Crystal  Symmetry  System  Functional  Volume [Å³/atom]
cubic BiRhZr  F$\bar{4}$3m, cubic  (001) in-plane biaxial strain of +1%  DFT-PBEsol  21.7
Hg4Cd3Se2Te5  R3m  -  DFT-r2SCAN  33.6
SrCaPd2Zn  Imm2  -  PET-OMat-S (machine-learned potential)  23.3
trigonal CaS$_{3}$Sr$_{2}$  P$\bar{3}$m1, trigonal  -  DFT-r2SCAN  26.0